Computed values

crystal  space group  case  theory  remark  result
4H-SiC  P6$_3$mc  vacancy-magnesium pair (V$_{\mathrm{C}}$–Mg$_{\mathrm{Si}}$), 4H polytype, charge -1, spin 1/2, on the hexagonal site of C and the quasi-cubic site of Si, about Cs symmetry, nucleus: C with 4 Si at 1.88 to 1.91 Å, 1.88 Å from the atom with the most spin  HSE06  -  isotropic ¹³C hyperfine coupling constant 18.9 MHz; ¹³C anisotropic hyperfine parameter b (A∥ = a + 2b) 4.83 MHz; atomic spin population (Voronoi partitioning) 0.050 electrons; s-orbital spin population in the atom's PAW sphere 0.003 electrons; local p-channel spin population (PAW-sphere projection) 0.021 electrons
diamond (C)  -  nitrogen interstitial, charge 0, spin 1/2, about C2v symmetry, nucleus: C with 4 C at 1.50 to 1.55 Å, 3.54 Å from the atom with the most spin, mean of 4 alike  r2SCAN on HSE06 geometries  in a test radical the isotropic part was over 25% off the all-electron value  isotropic ¹³C hyperfine coupling constant 10.6 MHz; ¹³C anisotropic hyperfine parameter b (A∥ = a + 2b) 1.26 MHz